Simulation summary

According to CCSD(T)//ωB97X-D3(BJ), electron-attachment-induced NH3 loss from gas-phase Mo(CO)2(NH3) giving Mo(CO)2⁻ (remark: not checked against measurements; some of this molecule's thresholds have a large triples correction; a ground state's spin is unsure) has a thermochemical threshold energy at 0 K of -0.08 eV. According to PBE0-D3(BJ)//ωB97X-D3(BJ), the gas-phase dissociative ionization e⁻ + W(vinyl)Cl5 → W(vinyl)Cl4⁺ + Cl + 2 e⁻ (remark: not checked against measurements) has a thermochemical threshold energy at 0 K of 10.02 eV. According to ωB97M-V//ωB97X-D3(BJ), the gas-phase dissociative ionization e⁻ + thiophene → C4H3S⁺ (SMILES [c]1ccsc1) + H + 2 e⁻ (remark: not checked against measurements; a ground state's spin is unsure) has a thermochemical threshold energy at 0 K of 13.53 eV. At the PBE0-D3(BJ)//ωB97X-D3(BJ) level, the gas-phase dissociative electron attachment e⁻ + SiEtCl2 → SiEtCl + Cl⁻ (remark: not checked against measurements) shows a thermochemical threshold energy at 0 K of 0.04 eV. At the r2SCAN-D4//ωB97X-D3(BJ) level, the gas-phase dissociative electron attachment e⁻ + SiF4(PMe3) → SiF3(PMe3) + F⁻ (remark: not checked against measurements) shows a thermochemical threshold energy at 0 K of 3.11 eV. According to r2SCAN-D4//ωB97X-D3(BJ), the gas-phase dissociative ionization e⁻ + ZnMe2(NH3) → ZnMe2 + NH3⁺ + 2 e⁻ (remark: not checked against measurements) has a thermochemical threshold energy at 0 K of 10.22 eV. At the PBE0-D3(BJ)//ωB97X-D3(BJ) level, the gas-phase electron-impact dissociative ionization e + NiClBr → NiBr⁺ + Cl + 2e (remark: not checked against measurements; a ground state's spin is unsure) shows a thermochemical threshold energy at 0 K of 12.64 eV. According to CCSD(T)//ωB97X-D3(BJ), electron-attachment-induced NH2 loss from gas-phase Al(NH2)3 giving Al(NH2)2⁻ (remark: not checked against measurements) has a thermochemical threshold energy at 0 K of 3.51 eV.